Formula; Symmetry; Functional; Result; measured
Mo3CoB3; Cmcm, no. 63; r²SCAN; "crystal density 8.84 g/cm^3; ΔE vs. competing phases -5 meV atom⁻¹; crystal binding energy relative to isolated atoms 6.23 eV/atom; DOS(EF) 0.46 per eV per atom"; -
MnWN2; Pbcm, no. 57; r²SCAN; "largest site-resolved magnetic moment 3.86 Bohr magnetons; saturation magnetization 0.00 T; E(lowest non-FM order) − E(FM) -294 meV per magnetic atom"; -
Ta2O5 (tantalum pentoxide); I-4m2, no. 119; r²SCAN; "crystal density 7.55 g/cm^3; ΔE vs. competing phases 61 meV atom⁻¹; crystal binding energy relative to isolated atoms 7.33 eV/atom"; "Ta2O5 (phase not stated): cohesive energy = 7.16 eV per atom (atomization enthalpy at 298 K, from measured heats, thermochemical cycle); Ta2O5 (tantite): density = 8.45 g/cm³ (calculated from X-ray cell)"
LiCaVO4; Cc, no. 9; HSE; calculated direct gap Eg^dir 5.46 eV; -